DFT results

Formula  Symmetry  Functional  Result
C14H18Cl4MoN2  C2/m  r2SCAN+rVV10  electron mass (along b) 2.2 m_e; electron mass (along c) 15 m_e
CoH2Br2  C2/m  r2SCAN+U+rVV10  electron mass (along a) 9.0 m_e; electron mass (along b) 9.0 m_e
Ba3NdRu2O9  P63/m  r²SCAN  electron mass (in the ab plane) 2.2 m_e; electron mass (along c) 1.4 m_e
RbAg2ZnF5  Immm  r²SCAN  electron mass (along c) 0.44 m_e; electron mass (along b) 0.51 m_e; electron mass (along a) 0.52 m_e
K4HI2Cl  P2/m  r2SCAN+rVV10  electron mass (along b) 0.75 m_e; electron mass (at 11° from the normal to the ab plane) 0.78 m_e; electron mass (at 11° from a) 0.93 m_e
barium zinc pyrovanadate (BaZnV2O7)  P21/c  r²SCAN  electron mass (at 3° from a) 2.4 m_e; electron mass (along b) 25 m_e; electron mass (at 3° from the normal to the ab plane) 26 m_e
Be2Si2AsP3  C2  r²SCAN  electron mass (at 10° from the normal to the bc plane) 0.26 m_e; electron mass (along b) 0.56 m_e; electron mass (at 10° from c) 0.58 m_e
NaTi2Cl6  C2/m  r2SCAN+U  electron mass (along a) 4.7 m_e; electron mass (along b) 5.8 m_e
SrPb2MnCl8  P2/m  r2SCAN+U+rVV10  electron mass (along b) 0.53 m_e; electron mass (at 10° from c) 0.95 m_e; electron mass (at 10° from the normal to the bc plane) 3.6 m_e
Na2CrBr4  C2/m  r2SCAN+U+rVV10  electron mass (along b) 2.3 m_e; electron mass (at 19° from [101]) 2.4 m_e; electron mass (at 18° from [10−1]) 27 m_e
zinc oxysulfate (Zn3O(SO4)2)  P21/m  r²SCAN  electron mass (along b) 0.43 m_e; electron mass (at 10° from the normal to the ab plane) 0.48 m_e; electron mass (at 10° from a) 0.49 m_e
CaCuPuSe3  Cmcm  r²SCAN  electron mass (along c) 5.2 m_e; electron mass (along a) 11 m_e; electron mass (along b) 43 m_e
Ni4Nb2O9  Pbcn  r2SCAN+U  electron mass (along a) 4.1 m_e; electron mass (along c) 4.2 m_e; electron mass (along b) 7.6 m_e
BaNb2O4  Pbcm  r²SCAN  electron mass (along a) 1.1 m_e; electron mass (along c) 1.5 m_e; electron mass (along b) 2.4 m_e
Cs4GeS4  P42/nmc  r2SCAN+rVV10  electron mass (in the ab plane) 0.81 m_e; electron mass (along c) 0.80 m_e
C30H36Br2N2O4  P-1  r2SCAN+rVV10  electron mass (at 5° from b) 1.8 m_e; electron mass (at 5° from a) 42 m_e
KPtIO6  P312  r²SCAN  electron mass (in the ab plane) 1.8 m_e
RaPaO2N  P4/mmm  r²SCAN  electron mass (in the ab plane) 5.4 m_e; electron mass (along c) 7.2 m_e
GdBiO2S  P3m1  r²SCAN  electron mass (in the ab plane) 0.64 m_e; electron mass (along c) 0.77 m_e
CaMg2MnH8  P-3m1  r²SCAN  electron mass (in the ab plane) 2.4 m_e; electron mass (along c) 26 m_e
CsRbMoO4  P21/m  r²SCAN  electron mass (along b) 4.7 m_e; electron mass (at 17° from the normal to the bc plane) 6.9 m_e; electron mass (at 17° from c) 9.8 m_e
Sr2PoBr2  P-3m1  r2SCAN+rVV10  electron mass (in the ab plane) 0.35 m_e; electron mass (along c) 0.42 m_e
Tl3VSe2S2  Fmm2  r2SCAN+rVV10  electron mass (along b) 1.6 m_e; electron mass (along c) 1.9 m_e; electron mass (along a) 2.3 m_e
NiInIO6  P42nm  r²SCAN  electron mass (in the ab plane) 0.34 m_e; electron mass (along c) 0.30 m_e